DFT results

HSE06 run on polar Pca2₁ ZrO₂ with cation-site Al and anion-site F fractions of 3.12% and 1.56% respectively, no applied stress, random alloy modelled by one Zr₃₁AlO₆₃F SQS, single-domain, axis convention: 1 the longest axis, 3 parallel to P on the fluorite-referenced branch (remark: not checked against measurements) finished: d33 = -1.5 pm/V, d31 = -5.6 pm/V, d32 = -2.4 pm/V, d15 = -5.6 pm/V, d24 = 7.2 pm/V, d33,f of a substrate-clamped film along the c axis = -3.59 pm/V
PBEsol run on wurtzite-type AlN with zinc substituted on 16.7% and hafnium on 16.7% of the cation sites, fully relaxed, single Al₃₂Zn₈Hf₈N₄₈ SQS, single domain (remark: the same calculation in r2SCAN+rVV10 missed its lab check) finished: d33 = 14.8 pm/V, d31 = -5.6 pm/V, d15 = -3.7 pm/V, d33,f of a substrate-clamped film along the c axis = 9.11 pm/V
PBEsol run on wurtzite Ga0.75Sc0.25N with Lu on 12.5% of the cation sites, stress-free, one quasi-random Ga30Sc12Lu6N48 cell, single domain (remark: the same calculation in r2SCAN+rVV10 missed its lab check) finished: d33 = 23.0 pm/V, d31 = -8.6 pm/V, d15 = -3.1 pm/V, d33,f of a substrate-clamped film along the c axis = 11.91 pm/V
HSE06 run on vacancy-compensated Fe-doped Pca2₁ ZrO₂, Fe on 6.25% of cation sites and vacancies on 1.56% of O sites, no applied stress, random alloy modelled by one Zr₃₀Fe₂O₆₃ SQS, single-domain, axis convention: 1 the longest axis, 3 parallel to P on the fluorite-referenced branch (remark: not checked against measurements) finished: d33 = -0.9 pm/V, d31 = -4.8 pm/V, d32 = -2.7 pm/V, d15 = -4.6 pm/V, d24 = 9.6 pm/V, d33,f of a substrate-clamped film along the c axis = -2.95 pm/V
r2SCAN run on wurtzite-type GaN with magnesium substituted on 16.7% and titanium on 16.7% of the cation sites, fully relaxed, single Ga₃₂Mg₈Ti₈N₄₈ SQS, single domain (remark: the same calculation in r2SCAN+rVV10 missed its lab check) finished: d33 = 5.4 pm/V, d31 = -2.3 pm/V, d15 = -2.6 pm/V, d33,f of a substrate-clamped film along the c axis = 3.71 pm/V
r2SCAN+rVV10 run on polar orthorhombic (Pca21) ZrO2 with Ce on 6.25% of the cation sites, with the dopants filling adjacent cation planes in turn, normal to the polar phase's b axis, stress-free, Zr30Ce2O64 cell, single domain, axis 1 the long one and 3 along the polarization as counted from fluorite (remark: not checked against measurements) finished: d33 = -3.4 pm/V, d31 = -2.2 pm/V, d32 = -3.1 pm/V, d15 = -2.6 pm/V, d24 = 8.6 pm/V, d33,f of a substrate-clamped film along the c axis = -5.21 pm/V
r2SCAN run on wurtzite AlN with Zn on 16.7% of the cation sites and V on 8.33% of the cation sites, stress-free, one quasi-random Al36Zn8V4N48 cell, single domain (remark: the same calculation in r2SCAN+rVV10 missed its lab check; the gap is narrow, which makes responses unsure) finished: d33 = 5.3 pm/V, d31 = -2.1 pm/V, d15 = -2.1 pm/V, d33,f of a substrate-clamped film along the c axis = 3.91 pm/V
PBEsol run on vacancy-compensated Fe-doped Pca2₁ ZrO₂, Fe on 18.8% of cation sites and vacancies on 4.69% of O sites, no applied stress, random alloy modelled by one Zr₂₆Fe₆O₆₁ SQS, single-domain, axis convention: 1 the longest axis, 3 parallel to P on the fluorite-referenced branch (remark: not checked against measurements; the gap is narrow, which makes responses unsure) finished: d33 = -4.9 pm/V, d31 = -8.0 pm/V, d32 = -2.8 pm/V, d15 = -7.7 pm/V, d24 = 9.0 pm/V, d33,f of a substrate-clamped film along the c axis = -7.36 pm/V
HSE06 run on wz-Al₀.₇₅Sc₀.₂₅N alloyed with As at an anion fraction of 8.33%, fully relaxed, single Al₃₆Sc₁₂N₄₄As₄ SQS, single domain (remark: the same calculation in r2SCAN+rVV10 missed its lab check) finished: d33 = 13.1 pm/V, d31 = -4.4 pm/V, d15 = -2.1 pm/V, d33,f of a substrate-clamped film along the c axis = 9.15 pm/V
LDA run on polar orthorhombic (Pca21) Hf0.5Zr0.5O2 with Ca on 6.25% of the cation sites and compensating vacancies on 3.12% of the O sites, stress-free, one quasi-random Hf15Zr15Ca2O62 cell, single domain, axis 1 the long one and 3 along the polarization as counted from fluorite (remark: not checked against measurements) finished: d33 = -2.7 pm/V, d31 = 1.3 pm/V, d32 = -3.5 pm/V, d15 = -0.5 pm/V, d24 = 8.3 pm/V, d33,f of a substrate-clamped film along the c axis = -3.43 pm/V
PBEsol run on AlN in the wurtzite structure with 4.17% C and 4.17% O anion substitution, Al₄₈C₂N₄₄O₂ supercell, zero stress, monodomain (remark: the same calculation in r2SCAN+rVV10 missed its lab check) finished: d33 = 6.7 pm/V, d31 = -2.7 pm/V, d15 = -3.0 pm/V, d33,f of a substrate-clamped film along the c axis = 5.01 pm/V
LDA run on wurtzite AlN with 20.8% B on the cation sublattice, fully relaxed, single Al₃₈B₁₀N₄₈ SQS, single domain (remark: the same calculation in r2SCAN+rVV10 missed its lab check) finished: d33 = 4.4 pm/V, d31 = -1.8 pm/V, d15 = -1.8 pm/V, d33,f of a substrate-clamped film along the c axis = 3.26 pm/V
HSE06 run on wurtzite AlN with Ga on 8.33% of the cation sites and La on 8.33% of the cation sites, stress-free, one quasi-random Al40Ga4La4N48 cell, single domain (remark: the same calculation in r2SCAN+rVV10 missed its lab check) finished: d33 = 6.2 pm/V, d31 = -2.6 pm/V, d15 = -5.1 pm/V, d33,f of a substrate-clamped film along the c axis = 4.47 pm/V
LDA run on polar orthorhombic (Pca21) ZrO2 with In on 3.12% of the cation sites and Nb on 3.12% of the cation sites, stress-free, one quasi-random Zr30InNbO64 cell, single domain, axis 1 the long one and 3 along the polarization as counted from fluorite (remark: not checked against measurements) finished: d33 = -3.4 pm/V, d31 = -1.3 pm/V, d32 = -2.8 pm/V, d15 = -2.2 pm/V, d24 = 9.1 pm/V, d33,f of a substrate-clamped film along the c axis = -4.82 pm/V
PBEsol run on wurtzite-type AlN with zinc substituted on 12.5% and molybdenum on 4.17% of the cation sites, fully relaxed, single Al₄₀Zn₆Mo₂N₄₈ SQS, single domain (remark: the same calculation in r2SCAN+rVV10 missed its lab check; the gap is narrow, which makes responses unsure) finished: d33 = 7.9 pm/V, d31 = -3.1 pm/V, d15 = -3.2 pm/V, d33,f of a substrate-clamped film along the c axis = 5.63 pm/V
r2SCAN+rVV10 run on wurtzite Ga₀.₇₅Sc₀.₂₅N with 12.5% Y on the cation sublattice, fully relaxed, single Ga₃₀Sc₁₂Y₆N₄₈ SQS, single domain (remark: this method missed its lab check) finished: d33 = 20.9 pm/V, d31 = -8.0 pm/V, d15 = -3.5 pm/V, d33,f of a substrate-clamped film along the c axis = 11.24 pm/V